First-principles data

Within GGA-PBEsol, monoclinic MgLi₂SiSeS₃ (Cm, monoclinic) (remark: doubtful) is found to have a hole effective mass (harmonic mean over directions) of 1.373 m0.

A Va_Se⁰ center (site 1 of 4) in triclinic Nb₄GeSe₈ (P1̄, triclinic) (26 atoms per supercell, pure elements as reference) was studied in r2SCAN+rVV10, where its defect formation enthalpy ΔHf equals 3.30 eV.

Within optB86b-vdW, rhombohedral Co₃AgPd₂Sb₆ (R3̄, rhombohedral) (remark: doubtful: it includes the strain energy of another functional's geometry) is found to have a CoPdSb₂–CoAgSb₂ mixing energy (P3̄m1 endmembers as reference) of 6.790 meV atom⁻¹.

Within DFT-LDA, a slab model of the (110) surface of WCr₃ (roughly 8 Å in thickness, outermost Cr sites occupied by Mo) is found to have a density of electronic states g(E) within roughly 0.2 eV on either side of the Fermi level of 0.996 states/eV per atom.

Within r2SCAN meta-GGA, a Zr_La center in monoclinic LaPbO₂Cl (P2₁/m, monoclinic) (site fraction 1/6) is found to have a calculated largest spacing between adjacent energy levels near the Fermi level of 3.382 eV and a calculated highest occupied to lowest unoccupied eigenvalue gap of 0.000 eV.

Within r2SCAN+SOC, the (010) surface of HfZr2N (Immm) (8.8 Å film) is found to have a density of electronic states g(E) within roughly 0.2 eV on either side of the Fermi level of 0.713 states/eV per atom.

Within HSE06 hybrid DFT, Cd substituting for Al (site 1 of 2) in Sc4Al3N7 (C2/m) (1 in 9) is found to have a substitutional energy of 5.98 eV.

Within SG4, the (11-20) surface of CdZn2S2Te (P3m1) (6.1 Å film) is found to have an electron affinity of 3.69 eV.

The (112̄0) surface of trigonal Mg₂HgZnS₄ (P3m1, trigonal) (8.0 Å thick film) was studied in HSEsol, where its electron affinity equals 3.70 eV.

Within HSE06 hybrid DFT, a Bi_Se center in monoclinic TlAuSe (C2/m, monoclinic) (site fraction 1/12) is found to have a density of electronic states g(E) within roughly 0.4 eV on either side of the Fermi level of 0.090 states/eV per atom.

Cs2TaBr3ClI2 (Fmm2) was studied in MACE-MPA-0 (machine-learned potential), where its highest Gamma-point phonon wavenumber of the calculated cell equals 276.3 1/cm and its Cs₂TaCl₄I₂–Cs₂TaBr₄I₂ mixing energy (I4/mmm endmembers as reference) equals -2.445 meV atom⁻¹.

Within spline MEAM (force field), the (10-11) surface of Ti (P6/mmm) (15.9 Å film) is found to have a γ_surf of 1.60 J/m². As measured, Ti (phase not stated) has a mean surface energy of 1.69 J/m² (solid-vapor, at the melting point).